First-principles data

FePt2Ni [C2/m] / r²SCAN+rVV10 / calculated bandgap: 0.0 eV
GePtSn [F-43m, #216] / r²SCAN+SOC / calculated bandgap: 0.0 eV
Ba5Ca [P4/mmm, #123], (110) slab, 10.3 Å film / DFT-r2SCAN / calculated bandgap: 0.0 eV
AgInSeTe [Cc, #9] / DFT-HSE06 / calculated bandgap: 1.0 eV
AgLa2Sr [P4mm, #99] / DFT-r2SCAN / calculated bandgap: 0.0 eV
CoCu2Ni4 [C2/m, #12] / DFT-PBEsol / calculated bandgap: 0.0 eV
RhSiTi, (100) thin film, about 12 Å thick / DFT-HSE06 / calculated bandgap: 0.0 eV
YBiC3N6 [R3c] / revTPSS / calculated bandgap: 3.1 eV
CoF6Sn [R-3, #148], (10-10) slab, 7.6 Å film / DFT-PBEsol (remark: doubtful: the gap is so narrow that the bands may be crossed or inverted) / calculated bandgap: 0.0 eV
SrPd2In [P63/mmc], (10-10) surface, 11.9 Å film / DFT-HSE06 / calculated bandgap: 0.0 eV
GaAl4P2As3 [R3m], (11-20) surface, 5.9 Å film / DFT-HSE06 / calculated bandgap: 1.0 eV
Cd2Ni3Pd4PtSc4Zn2 [Fmm2, #42] / DFT-PBEsol / calculated bandgap: 0.0 eV
HgSnTe4Tl2 [I-42m, #121], (100) slab, 4.2 Å film / optB88-vdW / calculated bandgap: 0.5 eV
SnTeS4 [C2/m], sheet, 3 layers / HSE12 / calculated bandgap: 1.5 eV
Zr2CoGa3, (10-10) film, about 9 Å thick (on the ordered crystal's own axes), with Sn for the outermost Ga / DFT-HSE06 / calculated bandgap: 0.0 eV
LaO6PbSb [P312, #149], (11-20) slab, 5.5 Å film / HISS / calculated bandgap: 3.9 eV
AlAsInSb [Pmn2_1, #31], (100) slab, 19.5 Å film / DFT-HSE06 / calculated bandgap: 1.5 eV
tetragonal KN3 [I4/mcm] / DFT-PBEsol / calculated bandgap: 4.2 eV
Li2Na2NbTa3Te8 [Cm, #8] / DFT-PBEsol / calculated bandgap: 0.5 eV
Hf2S6Sn [P-31m, #162], two-dimensional structure, 2 layers / HSE06+D3 / calculated bandgap: 1.6 eV
HfPt2S8Zr [P2/m, #10] / SOGGA11-X / calculated bandgap: 3.1 eV
Ag3Pt2 [I4/mmm, #139], (101) slab, 5.5 Å film / DFT-HSE06 / calculated bandgap: 0.0 eV
ordered Hf1.5Ti1.5In [Pmm2, #25] / MS-PBEl / calculated bandgap: 0.0 eV
CdRaSb2Sr [Cmc2_1, #36], (110) slab, 9.4 Å film / DFT-PBEsol / calculated bandgap: 0.8 eV